DFT results

DFT (PBEsol) predicts that fcc Rh symmetric tilt Σ5 (210)/[001] GB with Cr solute (area per solute atom of 0.81 nm²) (remark: the same calculation in r2SCAN missed its lab check) has a segregation energy from a substitutional site in bulk Rh (negative if bound) (most stable site) of -0.28 eV.